* Rb2Si3B2O10 (Fdd2): r²SCAN shifted to the HSE06 gap photon energy hν at the 1 per micron onset of direct absorption 8.13 eV, calculated absorption onset relative to the band gap 0.82 eV, photon energy hν at the 10 per micron onset of direct absorption 9.00 eV, α_direct at λ = 589 nm 0.00 per μm, ideal PCE at 0.5 μm absorber thickness (direct transitions only) 0.0 %
* CaZn(CO3)2 (R-3): r²SCAN shifted to the HSE06 gap photon energy hν at the 1 per micron onset of direct absorption 7.11 eV, calculated absorption onset relative to the band gap 0.94 eV, photon energy hν at the 10 per micron onset of direct absorption 7.54 eV, α_direct at λ = 589 nm 0.00 per μm, ideal PCE at 0.5 μm absorber thickness (direct transitions only) 0.0 %
* monoclinic C4H10Cl4S2Te (P2_1, monoclinic): r²SCAN+rVV10 shifted to the HSE06 gap photon energy hν at the 1 per micron onset of direct absorption 3.14 eV, calculated absorption onset relative to the band gap 0.01 eV, photon energy hν at the 10 per micron onset of direct absorption 3.19 eV, α_direct at λ = 589 nm 0.00 per μm, ideal PCE at 0.5 μm absorber thickness (direct transitions only) 3.1 %
* monoclinic UEr2Ca3N6 (C2/m, monoclinic): r²SCAN shifted to the HSE06 gap (remark: 4f levels left out) photon energy hν at the 1 per micron onset of direct absorption 2.83 eV, calculated absorption onset relative to the band gap 0.07 eV, photon energy hν at the 10 per micron onset of direct absorption 3.01 eV, α_direct at λ = 589 nm 0.00 per μm, ideal PCE at 0.5 μm absorber thickness (direct transitions only) 6.4 %
* Ca2VN3 (Cmc21): r²SCAN shifted to the HSE06 gap photon energy hν at the 1 per micron onset of direct absorption 3.11 eV, calculated absorption onset relative to the band gap 0.17 eV, photon energy hν at the 10 per micron onset of direct absorption 3.50 eV, α_direct at λ = 589 nm 0.00 per μm, ideal PCE at 0.5 μm absorber thickness (direct transitions only) 3.1 %
* tetragonal MoZnMg2N4 (I-42m, tetragonal): r²SCAN shifted to the HSE06 gap photon energy hν at the 1 per micron onset of direct absorption 3.50 eV, calculated absorption onset relative to the band gap 0.75 eV, photon energy hν at the 10 per micron onset of direct absorption 3.94 eV, α_direct at λ = 589 nm 0.00 per μm, ideal PCE at 0.5 μm absorber thickness (direct transitions only) 1.4 %
* monoclinic AlLaGe2O7 (P2_1/c, monoclinic): r²SCAN shifted to the HSE06 gap photon energy hν at the 1 per micron onset of direct absorption 5.83 eV, calculated absorption onset relative to the band gap 0.49 eV, photon energy hν at the 10 per micron onset of direct absorption 6.63 eV, α_direct at λ = 589 nm 0.00 per μm, ideal PCE at 0.5 μm absorber thickness (direct transitions only) 0.0 %
* tetragonal KRb4F5 (I4/m, tetragonal): r²SCAN shifted to the HSE06 gap photon energy hν at the 1 per micron onset of direct absorption 7.83 eV, calculated absorption onset relative to the band gap 0.12 eV, photon energy hν at the 10 per micron onset of direct absorption 8.76 eV, α_direct at λ = 589 nm 0.00 per μm, ideal PCE at 0.5 μm absorber thickness (direct transitions only) 0.0 %
* orthorhombic Sr2GaCmO5 (Fmmm, orthorhombic): r²SCAN shifted to the HSE06 gap photon energy hν at the 1 per micron onset of direct absorption 4.83 eV, calculated absorption onset relative to the band gap 0.23 eV, photon energy hν at the 10 per micron onset of direct absorption 5.43 eV, α_direct at λ = 589 nm 0.00 per μm, ideal PCE at 0.5 μm absorber thickness (direct transitions only) 0.0 %
* monoclinic ZnGeP2O8 (C2/m, monoclinic): r²SCAN shifted to the HSE06 gap photon energy hν at the 1 per micron onset of direct absorption 6.49 eV, calculated absorption onset relative to the band gap 1.35 eV, photon energy hν at the 10 per micron onset of direct absorption 7.04 eV, α_direct at λ = 589 nm 0.00 per μm, ideal PCE at 0.5 μm absorber thickness (direct transitions only) 0.0 %
* HgCN2 (P21/c): r²SCAN+rVV10 shifted to the HSE06 gap photon energy hν at the 1 per micron onset of direct absorption 3.65 eV, calculated absorption onset relative to the band gap 0.43 eV, photon energy hν at the 10 per micron onset of direct absorption 4.40 eV, α_direct at λ = 589 nm 0.00 per μm, ideal PCE at 0.5 μm absorber thickness (direct transitions only) 0.8 %
* InCr2F6 (C2): r²SCAN+U shifted to the HSE06 gap photon energy hν at the 1 per micron onset of direct absorption 3.19 eV, calculated absorption onset relative to the band gap 0.02 eV, photon energy hν at the 10 per micron onset of direct absorption 4.92 eV, α_direct at λ = 589 nm 0.00 per μm, ideal PCE at 0.5 μm absorber thickness (direct transitions only) 1.8 %
* rhombohedral Ce3LaRb4Se8 (R-3m, rhombohedral): r²SCAN+rVV10 shifted to the HSE06 gap photon energy hν at the 1 per micron onset of direct absorption 3.12 eV, calculated absorption onset relative to the band gap 0.13 eV, photon energy hν at the 10 per micron onset of direct absorption 4.92 eV, α_direct at λ = 589 nm 0.00 per μm, ideal PCE at 0.5 μm absorber thickness (direct transitions only) 2.5 %
* CuBe2Cl6 (C2/c): r²SCAN+rVV10 shifted to the HSE06 gap photon energy hν at the 1 per micron onset of direct absorption 2.94 eV, calculated absorption onset relative to the band gap 0.08 eV, photon energy hν at the 10 per micron onset of direct absorption 2.97 eV, α_direct at λ = 589 nm 0.00 per μm, ideal PCE at 0.5 μm absorber thickness (direct transitions only) 5.0 %
* ZnSO4·H2O (C2/c): r²SCAN shifted to the HSE06 gap photon energy hν at the 1 per micron onset of direct absorption 7.90 eV, calculated absorption onset relative to the band gap 1.27 eV, photon energy hν at the 10 per micron onset of direct absorption 8.71 eV, α_direct at λ = 589 nm 0.00 per μm, ideal PCE at 0.5 μm absorber thickness (direct transitions only) 0.0 %
* orthorhombic CrGaCdO4 (Imma, orthorhombic): r²SCAN+U shifted to the HSE06 gap photon energy hν at the 1 per micron onset of direct absorption 4.26 eV, calculated absorption onset relative to the band gap 0.87 eV, photon energy hν at the 10 per micron onset of direct absorption 4.65 eV, α_direct at λ = 589 nm 0.00 per μm, ideal PCE at 0.5 μm absorber thickness (direct transitions only) 0.1 %
* monoclinic AlInCa2F8 (P2/m, monoclinic): r²SCAN shifted to the HSE06 gap photon energy hν at the 1 per micron onset of direct absorption 3.58 eV, calculated absorption onset relative to the band gap 0.45 eV, photon energy hν at the 10 per micron onset of direct absorption 3.64 eV, α_direct at λ = 589 nm 0.00 per μm, ideal PCE at 0.5 μm absorber thickness (direct transitions only) 0.8 %
* triclinic C7H5BrClNO2 (P1, triclinic): r²SCAN+rVV10 shifted to the HSE06 gap photon energy hν at the 1 per micron onset of direct absorption 4.40 eV, calculated absorption onset relative to the band gap 0.00 eV, photon energy hν at the 10 per micron onset of direct absorption 4.48 eV, α_direct at λ = 589 nm 0.00 per μm, ideal PCE at 0.5 μm absorber thickness (direct transitions only) 0.0 %
* triclinic NbGd3O7 (P-1, triclinic): r²SCAN shifted to the HSE06 gap photon energy hν at the 1 per micron onset of direct absorption 4.73 eV, calculated absorption onset relative to the band gap 0.42 eV, photon energy hν at the 10 per micron onset of direct absorption 5.08 eV, α_direct at λ = 589 nm 0.00 per μm, ideal PCE at 0.5 μm absorber thickness (direct transitions only) 0.0 %
* triclinic C23H28NO3P (P1, triclinic): r²SCAN+rVV10 shifted to the HSE06 gap photon energy hν at the 1 per micron onset of direct absorption 4.46 eV, calculated absorption onset relative to the band gap 0.09 eV, photon energy hν at the 10 per micron onset of direct absorption 4.46 eV, α_direct at λ = 589 nm 0.00 per μm, ideal PCE at 0.5 μm absorber thickness (direct transitions only) 0.0 %
* orthorhombic Ca2SrSe3 (Immm, orthorhombic): r²SCAN+rVV10 shifted to the HSE06 gap photon energy hν at the 1 per micron onset of direct absorption 3.78 eV, calculated absorption onset relative to the band gap 0.79 eV, photon energy hν at the 10 per micron onset of direct absorption 3.96 eV, α_direct at λ = 589 nm 0.00 per μm, ideal PCE at 0.5 μm absorber thickness (direct transitions only) 0.3 %
* Dy4GaSbS9 (Aea2): r²SCAN shifted to the HSE06 gap (remark: 4f levels left out) photon energy hν at the 1 per micron onset of direct absorption 3.20 eV, calculated absorption onset relative to the band gap 0.06 eV, photon energy hν at the 10 per micron onset of direct absorption 3.38 eV, α_direct at λ = 589 nm 0.00 per μm, ideal PCE at 0.5 μm absorber thickness (direct transitions only) 2.8 %
* monoclinic BiAc2LiO6 (P2_1/c, monoclinic): r²SCAN shifted to the HSE06 gap photon energy hν at the 1 per micron onset of direct absorption 3.89 eV, calculated absorption onset relative to the band gap 0.25 eV, photon energy hν at the 10 per micron onset of direct absorption 4.05 eV, α_direct at λ = 589 nm 0.00 per μm, ideal PCE at 0.5 μm absorber thickness (direct transitions only) 0.1 %
* orthorhombic CrF5 (Pnma, orthorhombic): r²SCAN+U+rVV10 shifted to the HSE06 gap photon energy hν at the 1 per micron onset of direct absorption 4.42 eV, calculated absorption onset relative to the band gap 1.34 eV, photon energy hν at the 10 per micron onset of direct absorption 5.04 eV, α_direct at λ = 589 nm 0.00 per μm, ideal PCE at 0.5 μm absorber thickness (direct transitions only) 0.5 %
* orthorhombic La2Si4CN6 (Pnma, orthorhombic): r²SCAN shifted to the HSE06 gap photon energy hν at the 1 per micron onset of direct absorption 3.65 eV, calculated absorption onset relative to the band gap 0.28 eV, photon energy hν at the 10 per micron onset of direct absorption 4.47 eV, α_direct at λ = 589 nm 0.00 per μm, ideal PCE at 0.5 μm absorber thickness (direct transitions only) 0.6 %
* orthorhombic C2H8Mn2N2Se2 (Pbca, orthorhombic): r²SCAN+rVV10 shifted to the HSE06 gap photon energy hν at the 1 per micron onset of direct absorption 4.01 eV, calculated absorption onset relative to the band gap 0.20 eV, photon energy hν at the 10 per micron onset of direct absorption 4.35 eV, α_direct at λ = 589 nm 0.00 per μm, ideal PCE at 0.5 μm absorber thickness (direct transitions only) 0.0 %
* monoclinic CH3N4NaO2 (P2_1/c, monoclinic): r²SCAN+rVV10 shifted to the HSE06 gap photon energy hν at the 1 per micron onset of direct absorption 5.29 eV, calculated absorption onset relative to the band gap 0.00 eV, photon energy hν at the 10 per micron onset of direct absorption 5.36 eV, α_direct at λ = 589 nm 0.00 per μm, ideal PCE at 0.5 μm absorber thickness (direct transitions only) 0.0 %
* monoclinic HgGeP2O8 (C2/m, monoclinic): r²SCAN shifted to the HSE06 gap photon energy hν at the 1 per micron onset of direct absorption 5.82 eV, calculated absorption onset relative to the band gap 1.37 eV, photon energy hν at the 10 per micron onset of direct absorption 6.49 eV, α_direct at λ = 589 nm 0.00 per μm, ideal PCE at 0.5 μm absorber thickness (direct transitions only) 0.0 %
* NaMgInBr6 (P-31c): r²SCAN+rVV10 shifted to the HSE06 gap photon energy hν at the 1 per micron onset of direct absorption 3.94 eV, calculated absorption onset relative to the band gap 0.07 eV, photon energy hν at the 10 per micron onset of direct absorption 4.21 eV, α_direct at λ = 589 nm 0.00 per μm, ideal PCE at 0.5 μm absorber thickness (direct transitions only) 0.1 %
* orthorhombic AlMgRbS3 (Cmcm, orthorhombic): r²SCAN shifted to the HSE06 gap photon energy hν at the 1 per micron onset of direct absorption 4.76 eV, calculated absorption onset relative to the band gap 0.70 eV, photon energy hν at the 10 per micron onset of direct absorption 5.53 eV, α_direct at λ = 589 nm 0.00 per μm, ideal PCE at 0.5 μm absorber thickness (direct transitions only) 0.0 %
* C36H30Br2MnO2P2 (P1): r²SCAN+rVV10 shifted to the HSE06 gap photon energy hν at the 1 per micron onset of direct absorption 4.37 eV, calculated absorption onset relative to the band gap 0.19 eV, photon energy hν at the 10 per micron onset of direct absorption 5.50 eV, α_direct at λ = 589 nm 0.00 per μm, ideal PCE at 0.5 μm absorber thickness (direct transitions only) 0.0 %
* trigonal LaBaNaBr6 (P-31c, trigonal): r²SCAN+rVV10 shifted to the HSE06 gap photon energy hν at the 1 per micron onset of direct absorption 5.72 eV, calculated absorption onset relative to the band gap 0.10 eV, photon energy hν at the 10 per micron onset of direct absorption 5.81 eV, α_direct at λ = 589 nm 0.00 per μm, ideal PCE at 0.5 μm absorber thickness (direct transitions only) 0.0 %